DFT results

When NH3 adsorbed on the Al/Ni termination of NiAl(110) is calculated with optB88-vdW//rev-vdW-DF2 (remark: the same calculation in rev-vdW-DF2 missed its lab check on binding energies), the harmonic-oscillator adsorption free energy at 10 Pa, 200 °C is 0.22 eV, the harmonic-oscillator adsorption free energy at 10 Pa, 300 °C is 0.43 eV and the harmonic-oscillator adsorption free energy at 10 Pa, 400 °C is 0.64 eV.